Calculated properties

LAK on r²SCAN geometries run on InGaZnO₄ (amorphous, quench rate = 270 K/ps), O atom (bonded to 3 In; 3.35 Å from the defect) at interstitial H (charge -1; as H on metal; nearest metals In at 1.7 Å, Zn at 3.0 Å, Ga at 3.2 Å, Zn at 3.4 Å and Zn at 3.5 Å) (remark: such values missed their lab check; a learned potential made the glass; usually not the lowest form at this charge) finished: nuclear quadrupole coupling constant C_Q of ¹⁷O = 5.05 MHz